Computed values

| Formula | Symmetry | Case | Functional | Remark | γ_surf [J m-2] |
|---|---|---|---|---|---|
| ordered In0.5Ga0.5P0.75As0.25 | Cm, no. 8 | (010) face, 10.1 Å thick | HSE06 | - | 0.6 |
| KAg2PSe4 | I-42m, no. 121 | (100) face, 10.3 Å thick | HSE06 | - | 0.1 |
| CuIn6Sb2 | P-62m, no. 189 | (10-10) face, 20.4 Å thick | MACE-MPA-0 (machine-learned potential) | - | 0.2 |
| Be2ZnTe3 | Cc, no. 9 | (010) face, 6.1 Å thick | HISS+SOC | doubtful: it includes the strain energy of another functional's geometry | 0.4 |
| V3Mn | Fm-3m | (110) surface, 4.1 Å film | PBEsol | - | 2.9 |
| Ca4LaSe5 | I4/mmm, no. 139 | (110) face, 8.9 Å thick | SOGGA | doubtful: it includes the strain energy of another functional's geometry | 0.5 |
| Nb6CN2 | P-31m, no. 162 | (10-10) face, 9.2 Å thick | HSE06 | doubtful: it includes the strain energy of another functional's geometry | 2.9 |
| Pt2AuCu | P63/mmc, no. 194 | (11-20) face, 5.5 Å thick | HSE06 | doubtful: it includes the strain energy of another functional's geometry | 1.8 |